Computed values

r2SCAN+rVV10 predicts that polar orthorhombic (Pca21) HfO$_{2}$ with Co on 3.12% of the cation sites and compensating vacancies on 1.56% of the O sites (relaxed lattice parameters and positions (zero stress), one Hf$_{31}$CoO$_{63}$ SQS, no configurational averaging) has a mean Born effective charge of Co of 2.29 e, a mean Born effective charge of Hf of 5.18 e and a mean Born effective charge of O of -2.59 e. r2SCAN+rVV10 gives tetragonal (P42/nmc) Hf$_{0.5}$Zr$_{0.5}$O$_{2}$:Co with Co at a cation-site fraction of 9.38% and compensating V_O at an O-site fraction of 4.69% (relaxed lattice parameters and positions (zero stress), one Zr$_{15}$Hf$_{14}$Co$_{3}$O$_{61}$ SQS, no configurational averaging) (remark: the tetragonal cell is distorted, and is tetragonal only on average) a mean Born effective charge of Co of 2.20 e, a mean Born effective charge of Hf of 5.22 e, a mean Born effective charge of Zr of 5.31 e and a mean Born effective charge of O of -2.61 e.